DFT results

crystal  symmetry  functional  result
orthorhombic Sr3Mg2In3 intermetallic  Immm  DFT-r2SCAN  distance between the nearest magnesium and indium atoms 3.01 Å; distance between the nearest strontium and magnesium atoms 3.38 Å; distance between the nearest strontium and indium atoms 3.48 Å
orthorhombic barium mercury bismuth arsenide (Ba2HgBiAs)  Cmc21  r2SCAN+rVV10  distance between the nearest mercury and arsenic atoms 2.82 Å; distance between the nearest mercury and bismuth atoms 3.15 Å; distance between the nearest barium and arsenic atoms 3.18 Å
orthorhombic VZn intermetallic  Cmme  DFT-r2SCAN  smallest vanadium–vanadium separation d_min 2.57 Å; smallest zinc–zinc separation d_min 2.57 Å
monoclinic (C10H10N2I)(PF6)  C2/m  r2SCAN+rVV10  distance between the nearest carbon and hydrogen atoms 1.08 Å; distance between the nearest carbon and nitrogen atoms 1.34 Å; distance between the nearest phosphorus and fluorine atoms 1.62 Å; distance between the nearest nitrogen and iodine atoms 2.27 Å
monoclinic Y4RuPt intermetallic  C2/c  DFT-r2SCAN  distance between the nearest yttrium and ruthenium atoms 2.80 Å; distance between the nearest yttrium and platinum atoms 2.91 Å
tetragonal Ta5W4Zn intermetallic  P4/mmm  DFT-r2SCAN  distance between the nearest tantalum and tungsten atoms 2.75 Å; distance between the nearest tantalum and zinc atoms 2.76 Å
orthorhombic HfNiRhPd intermetallic  Pmmm  DFT-r2SCAN  distance between the nearest hafnium and rhodium atoms 2.70 Å; distance between the nearest nickel and palladium atoms 2.70 Å
RbAuH4  C2/c  DFT-r2SCAN  distance between the nearest gold and hydrogen atoms 1.63 Å; distance between the nearest rubidium and hydrogen atoms 2.96 Å
Sr2GaSbP  P21/m  r2SCAN+rVV10  distance between the nearest gallium and phosphorus atoms 2.28 Å; distance between the nearest gallium and antimony atoms 2.68 Å; distance between the nearest strontium and phosphorus atoms 2.92 Å
orthorhombic CH3Br  Cmc21  r2SCAN+rVV10  distance between the nearest carbon and hydrogen atoms 1.08 Å; distance between the nearest carbon and bromine atoms 1.96 Å
tetragonal iron aluminum germanide (Fe6AlGe)  P4/mmm  DFT-r2SCAN  distance between the nearest iron and aluminum atoms 2.58 Å; smallest iron–iron separation d_min 2.58 Å; distance between the nearest iron and germanium atoms 2.58 Å
monoclinic Au2InSn2 intermetallic  P21/m  DFT-r2SCAN  distance between the nearest gold and indium atoms 2.77 Å; distance between the nearest gold and tin atoms 2.79 Å